PBEsol run on 3R-CaSi2 (space group R-3m), +1.2% strain applied along the [11-20] axis finished: electron mean free path λ (300 K) = 13.36 nm